Compound	Case	Functional	Remark	Result
bare monoclinic HfO2(-111)	ordered monolayer of the carboxylic acid C7HF5O2 (R-COOH → RCOO* + H*, R = pentafluorophenyl, H* on a surface anion)	BEEF-vdW on rev-vdW-DF2 geometries	not checked against measurements; a small difference, which magnifies errors	differential reaction energy per molecule from 2.29 to 3.44 molecules/nm² (negative = favorable) -2.3 eV
bare (100) surface of TiN	ordered monolayer of the thiol C7H8S (R-SH → RS* + ½ H2, R = benzyl)	rev-vdW-DF2	not checked against measurements; a small difference, which magnifies errors	differential reaction energy per molecule from 3.20 to 3.74 molecules/nm² (negative = favorable) -1.6 eV; differential reaction energy per molecule from 3.74 to 4.48 molecules/nm² (negative = favorable) -1.1 eV
bare (10-10) surface of AlN	ordered monolayer of the amine C10H6F17N (R-NH2 → RNH2*, R = 1H,1H,2H,2H-perfluorodecyl)	r2SCAN+rVV10 on rev-vdW-DF2 geometries	not checked against measurements; a small difference, which magnifies errors; at one density or more, protons moved, so the layer isn't quite the equation's product	differential reaction energy per molecule from 2.16 to 2.59 molecules/nm² (negative = favorable) -3.3 eV; differential reaction energy per molecule from 2.59 to 3.24 molecules/nm² (negative = favorable) -3.2 eV
uncoated rutile-phase TiO2(110)	ordered monolayer of the carboxylic acid C12H25NO2 (R-COOH → RCOO* + H*, R = 11-aminoundecyl, H* on a surface anion)	BEEF-vdW on rev-vdW-DF2 geometries	not checked against measurements; sensitive to the slab's thickness; a small difference, which magnifies errors; at one density or more, protons moved, so the layer isn't quite the equation's product	differential reaction energy per molecule from 2.61 to 3.49 molecules/nm² (negative = favorable) -2.0 eV
uncoated rutile-phase SnO2(110)	ordered monolayer of the carboxylic acid C12H25NO2 (R-COOH → RCOO* + H*, R = 11-aminoundecyl, H* on a surface anion)	BEEF-vdW on rev-vdW-DF2 geometries	not checked against measurements; sensitive to the slab's thickness; a small difference, which magnifies errors; at one density or more, not every molecule is bonded to the surface; at one density or more, protons moved, so the layer isn't quite the equation's product	differential reaction energy per molecule from 3.11 to 4.66 molecules/nm² (negative = favorable) -1.1 eV